trigonal TaW2MoP4 (P3m1, #156); mBEEF; formation energy per atom -0.50 eV per atom
cubic ScCo4Zn (F-43m, #216); GGA-PBEsol; formation energy per atom -0.21 eV per atom